Task: estimate the PBEsol on HSE06 geometries result for the (Si(La)–Sr(La)) defect complex in hexagonal lanthana (charge +1, spin 1/2, about C1 symmetry) (remark: a lower, rearranged state exists).
Answer: integrated spin density summed over all La sites -0.01 electrons, integrated spin density summed over all O sites 1.00 electrons, integrated spin density summed over all Si sites 0.00 electrons and integrated spin density summed over all Sr sites 0.00 electrons